Computed values

1. Al1 B1 Sb2 (space group P-4m2): GGA-PBE (remark: doubtful: the cell and its end members may not have kept one structure) ΔE_mix vs. F-43m BSb and F-43m AlSb 185.2 meV atom⁻¹